Simulation summary

Formula  System  Theory  Remark  Quadrupole coupling C_Q of ¹⁷O [MHz]
low-density a-InGaZnO4 (ρ = 4.75 g/cm³)  O atom (bonded to 1 In and 2 Ga; 2.89 Å from the defect) at interstitial H (charge -1; as H on metal; nearest metals Ga at 1.6 Å, Ga at 2.0 Å, Ga at 2.8 Å, Zn at 3.3 Å and In at 3.4 Å)  LAK on r2SCAN geometries  such values missed their lab check; a learned potential made the glass; usually not the lowest form at this charge  4.42